DFT results

Formula; Case; Functional; Remark; ΔE_VBM with respect to the wurtzite phase (aligned at anion sites) [eV]; Conduction band minimum relative to that of the wurtzite phase, anion-aligned [eV]
cubic (B1) ZnO with 8.33% Na on the cation sublattice and 4.17% compensating vacancies on the O sublattice; stress-free, one quasi-random Zn44Na4O46 cell; HSE06 on r²SCAN+rVV10 geometries; not checked against measurements; -0.08; 0.05
Na-Y co-doped h-BN-like ZnO (16.7% Na, 16.7% Y of cation sites), constrained to be planar; stress-free, one quasi-random Zn32Na8Y8O48 cell; HSE06 on r²SCAN+rVV10 geometries; not checked against measurements; -0.19; 0.07